Computed values

Formula	Space group	Method	Result
FeICl₅	C2/c	r²SCAN+U+rVV10 shifted to the HSE06 gap	calculated absorption edge offset above Eg 0.67 eV; photon energy hν at the 10 per micron onset of direct absorption 2.02 eV; η_max of an ideal 0.5 μm thick solar cell (direct transitions only) 14.3 %
CaLaAgSe3	P21/m	r²SCAN+rVV10 shifted to the HSE06 gap	calculated absorption edge offset above Eg 0.79 eV; photon energy hν at the 10 per micron onset of direct absorption 3.21 eV; direct-transition absorption coefficient α(589 nm) 0.58 per μm; η_max of an ideal 0.5 μm thick solar cell (direct transitions only) 11.9 %